We ran transition-state theory on rev-vdW-DF2//r2SCAN+rVV10 on bis(cyclopentadienyl)cobalt adsorbed on a full inhibitor layer of aniline (bound by aniline → C6H6N* + ½ H2; 1.9 per nm²) on bare Ru(0001) (1.57 nm² cell) (remark: not checked against measurements; with estimated vibrations) and found that its Arrhenius desorption activation energy of the intact molecule at 250 °C is 0.85 eV, its log10 of the rate coefficient for molecular desorption in s⁻¹ at 150 °C is 6.3, its log10 of the rate coefficient for molecular desorption in s⁻¹ at 250 °C is 8.3 and its log10 of the rate coefficient for molecular desorption in s⁻¹ at 350 °C is 9.6. We ran transition-state theory on optB88-vdW//r2SCAN+rVV10 on triethylaluminium adsorbed on a full inhibitor layer of aniline (bound by aniline → C6H6N* + ½ H2; 2.7 per nm²), less one molecule per cell, on clean W(110) surface (1.48 nm² surface unit cell) (remark: not checked against measurements; with estimated vibrations) and found that its Arrhenius desorption activation energy of the intact molecule at 250 °C is 1.77 eV, its log10 of the rate coefficient for molecular desorption in s⁻¹ at 150 °C is -0.7, its log10 of the rate coefficient for molecular desorption in s⁻¹ at 250 °C is 3.4 and its log10 of the rate coefficient for molecular desorption in s⁻¹ at 350 °C is 6.1. When butanethiol adsorbed on (-111) facet of monoclinic HfO2 bearing 2.3 terminal and 2.3 bridging hydroxyl (OH) groups per square nanometer (1.31 nm² surface unit cell) is calculated with transition-state theory on r2SCAN+rVV10 (remark: not checked against measurements), the Arrhenius desorption activation energy of the intact molecule at 250 °C is 1.16 eV, the log10 of the prefactor of molecular desorption in s⁻¹ at 250 °C is 18.0, the log10 of the rate coefficient for molecular desorption in s⁻¹ at 150 °C is 4.2, the log10 of the rate coefficient for molecular desorption in s⁻¹ at 250 °C is 6.9, the log10 of the rate coefficient for molecular desorption in s⁻¹ at 350 °C is 8.6 and the log10 of the rate coefficient for molecular desorption in s⁻¹ at 450 °C is 9.9. We ran transition-state theory on optB88-vdW//r2SCAN+rVV10 on tetrakis(dimethylamido)hafnium adsorbed on a full inhibitor layer of octylphosphonic acid (bound by OctPO3H2 + OH* → PC8H18O3* + H2O; 4.1 per nm²) on amorphous SiO2 surface bearing 4.1 OH groups per nm² (1.45 nm² surface unit cell) (remark: not checked against measurements; one patch of a glass that a learned potential made; the slab has a lower form; with estimated vibrations) and found that its Arrhenius desorption activation energy of the intact molecule at 250 °C is 0.98 eV, its log10 of the rate coefficient for molecular desorption in s⁻¹ at 150 °C is 7.4, its log10 of the rate coefficient for molecular desorption in s⁻¹ at 250 °C is 9.6 and its log10 of the rate coefficient for molecular desorption in s⁻¹ at 350 °C is 11.1. We ran transition-state theory on r2SCAN+rVV10 on tris(acetylacetonato)iridium adsorbed on TiN(100) (clean surface) (1.78 nm² surface unit cell) (remark: not checked against measurements; the adsorbed molecule has a nearly broken bond) and found that its Arrhenius desorption activation energy of the intact molecule at 250 °C is 3.89 eV, its log10 of the prefactor of molecular desorption in s⁻¹ at 250 °C is 21.9, its log10 of the rate coefficient for molecular desorption in s⁻¹ at 150 °C is -24.4, its log10 of the rate coefficient for molecular desorption in s⁻¹ at 250 °C is -15.5, its log10 of the rate coefficient for molecular desorption in s⁻¹ at 350 °C is -9.5 and its log10 of the rate coefficient for molecular desorption in s⁻¹ at 450 °C is -5.2. We ran transition-state theory on r2SCAN+rVV10 on H2O adsorbed on a full inhibitor layer of butylphosphonic acid (bound by BuPO3H2 → PC4H10O3* + ½ H2; 5.2 per nm²) on bare TaN(100) (cubic, distorted) (1.54 nm² surface unit cell) (remark: this method missed its lab check on layers' densities and losses; the ideal slab's distortion is peculiar to this cell; the reference surface relaxed to a lower form) and found that its Arrhenius desorption activation energy of the intact molecule at 250 °C is 0.04 eV, its log10 of the prefactor of molecular desorption in s⁻¹ at 250 °C is 12.9, its log10 of the rate coefficient for molecular desorption in s⁻¹ at 150 °C is 12.4, its log10 of the rate coefficient for molecular desorption in s⁻¹ at 250 °C is 12.5, its log10 of the rate coefficient for molecular desorption in s⁻¹ at 350 °C is 12.5 and its log10 of the rate coefficient for molecular desorption in s⁻¹ at 450 °C is 12.5. When (cyclopentadienyl)trimethoxohafnium adsorbed on a full inhibitor layer of acetic acid (bound by AcOH → C2H3O2* + ½ H2; 6.7 per nm²), less one molecule per cell, on clean Cu(111) surface (1.48 nm² surface unit cell) is calculated with transition-state theory on optB88-vdW//r2SCAN+rVV10 (remark: not checked against measurements; with estimated vibrations), the Arrhenius desorption activation energy of the intact molecule at 250 °C is 0.83 eV, the log10 of the rate coefficient for molecular desorption in s⁻¹ at 150 °C is 8.5, the log10 of the rate coefficient for molecular desorption in s⁻¹ at 250 °C is 10.4 and the log10 of the rate coefficient for molecular desorption in s⁻¹ at 350 °C is 11.6.